{"formula": "a-InGaZnO₄ obtained at a quenching rate of 270 K ps⁻¹", "case": "O atom (bonded to 1 In and 2 Ga; 3.28 Å from the defect) at interstitial H (charge +1; as a hydroxyl; nearest metals Ga at 2.3 Å, Zn at 2.5 Å, Zn at 2.7 Å, In at 2.8 Å and In at 3.5 Å)", "xc": "r2SCAN", "remark": "such values missed their lab check; a learned potential made the glass; includes a lasting rearrangement of the glass", "¹⁷O quadrupole coupling C_Q (eQV_zz/h) [MHz]": 4.42, "η_Q": 0.15}
{"formula": "amorphous indium gallium zinc oxide with an atomic ratio of In:Ga:Zn = 2:1:1", "case": "O atom (bonded to 4 In; 2.67 Å from the defect) at interstitial H (charge -1; as H on metal; nearest metals In at 1.8 Å, Zn at 2.0 Å, In at 2.8 Å, In at 2.9 Å and Ga at 2.9 Å)", "xc": "r2SCAN", "remark": "such values missed their lab check; a learned potential made the glass; usually not the lowest form at this charge", "¹⁷O quadrupole coupling C_Q (eQV_zz/h) [MHz]": -0.99, "η_Q": 0.43}